bare monoclinic HfO2(-111), C atom (in C2H6N; bonded to 3 H and N; one of 2 alike) of the adsorbed product of the step Sn(NMe2)4 → Sn(NMe2)3* + NMe2*, coverage 0.76 per nm² by r2SCAN+rVV10 (remark: the product may have lower forms) → smallest bond length d(C–H) 1.09 Å, maximum bond distance r_max(C–H) 1.10 Å, carbon–nitrogen bond length 1.45 Å, height h above the top non-H atom of the adsorbate-free slab 2.1 Å
hydroxyl-terminated α-Al2O3(0001) at a bridging OH coverage of 15.3 nm⁻², C atom (in C12H29N3Ta; bonded to 2 H, N and C; one of 4 alike) of the adsorbed product of the step O-H* + Ta(NtBu)(NEt2)3 → O-Ta(NtBu)(NEt2)2* + HNEt2, surface coverage 0.73 nm⁻² by r2SCAN+rVV10 (remark: the product may have lower forms) → smallest bond length d(C–H) 1.09 Å, maximum bond distance r_max(C–H) 1.10 Å, carbon–nitrogen bond length 1.46 Å, d_C-C 1.52 Å, height h above the top non-H atom of the adsorbate-free slab 2.9 Å
bare (0001)-oriented β-Si3N4 surface, C atom (bonded to 3 H and N; one of 4 alike) of intact adsorbed W(NtBu)2(NMe2)2, surface coverage 0.67 nm⁻² by r2SCAN+rVV10 (remark: the surface is metastable, as it has a lower form; partly dissociated, with a bond stretched by over 18%) → smallest bond length d(C–H) 1.08 Å, maximum bond distance r_max(C–H) 1.09 Å, carbon–nitrogen bond length 1.49 Å, height h above the top non-H atom of the adsorbate-free slab 1.7 Å